First-principles data

GGA-PBEsol predicts that cubic Ta3CrRu4 (space group No. 229) has an energy of formation of -0.21 eV/atom.

MACE-MPA-0 (machine-learned potential) predicts that rhombohedral Na3VS3Se (space group No. 160) has a bulk modulus of 9 GPa.